Simulation summary

HSE06 run on substitutional B on the Al or Ga site at the AlN/GaN(0001) heterointerface, 2.85×10¹⁴ cm⁻² finished: dopant energy on the Ga sublattice deep inside GaN, relative to the primary interface site = 0.00 eV, E_rel (replacing Ga, GaN atomic layer 3, ref. main interface site) = 0.00 eV, energy change on moving the impurity from the main interface site to the Ga site in the first atomic layer of GaN = 0.00 eV, dopant energy on the Al sublattice deep inside AlN, relative to the primary interface site = 0.12 eV
r2SCAN+rVV10 run on AlGaAs₂(112) (P4̄m2) [zincblende (110)] deposited on Si₃Ge(112) (P4̄m2) [diamond structure (110)] finished: work of separation = 2.47 J m-2, minimum distance across the interface = 2.37 angstrom, interface dipole barrier = -0.30 eV